Calculated properties

Li3Nb3TeO12 (space group P1) / r2SCAN / optical permittivity ε_opt 4.83 / lowest zone-center optical phonon frequency 93 1/cm / ω_max(Γ) with LO–TO splitting 914 1/cm / lowest IR-active phonon frequency 102 1/cm / static birefringence 1.06
GeSi2O6 (space group C2) / r2SCAN / optical permittivity ε_opt 2.55 / lowest zone-center optical phonon frequency 132 1/cm / ω_max(Γ) with LO–TO splitting 1193 1/cm
ZnBeO2 (space group I-42d) / HSEsol / optical permittivity ε_opt 3.43 / lowest zone-center optical phonon frequency 180 1/cm / ω_max(Γ) with LO–TO splitting 926 1/cm
calcium orthostannate (space group Cmce) / HSE06 / optical permittivity ε_opt 3.44 / lowest zone-center optical phonon frequency -133 1/cm / ω_max(Γ) with LO–TO splitting 759 1/cm
BaPbSi2O6 (space group Cmcm) / r2SCAN / optical permittivity ε_opt 3.19 / lowest zone-center optical phonon frequency 51 1/cm / ω_max(Γ) with LO–TO splitting 1159 1/cm
Al2Te4O11 (space group Pc) / HSE06 / optical permittivity ε_opt 3.63 / lowest zone-center optical phonon frequency 38 1/cm / ω_max(Γ) with LO–TO splitting 876 1/cm
monoclinic CuMnO2 / HSE06, on the structure from r2SCAN / optical permittivity ε_opt 5.78
SrHfGeO5 (space group C2/c) / r2SCAN / optical permittivity ε_opt 3.51 / lowest zone-center optical phonon frequency 54 1/cm / ω_max(Γ) with LO–TO splitting 867 1/cm / lowest IR-active phonon frequency 54 1/cm / static birefringence 1.349